DFT results

Task: estimate the r2SCAN, averaged at 300 K result for rhombohedral germanium selenide.
Answer: avg. mh* 0.14 mₑ

Task: estimate the r2SCAN+D4, averaged at 300 K result for I-copper tungsten sulfide [I-42m].
Answer: avg. mh* 1.33 mₑ